- ordered Mg<sub>0.25</sub>Zn<sub>0.75</sub>Cl<sub>2</sub> in #5: WC (remark: doubtful: it includes the strain energy of another functional's geometry) excess enthalpy over a mechanical mixture of I-42d ZnCl<sub>2</sub> and I-42d MgCl<sub>2</sub> 0.887 meV/atom